[rev-vdW-DF2] CHNC(CH3)NC on the Al/Ru-terminated (110) surface of RuAl (remark: this method missed its lab check): formation energy w.r.t. CH4(g) + NH3(g) + H2(g) = 4.14 eV
[r2SCAN+rVV10//rev-vdW-DF2] OH adsorbed on Mo(110) precovered with 12.5 CO per nm², 1.12 nm² cell (remark: the same calculation in rev-vdW-DF2 missed its lab check on clean surfaces): E_f (vs. H2O(g), H2(g)) = -1.42 eV, change in adsorption energy relative to the clean surface (positive = weaker binding) = 0.14 eV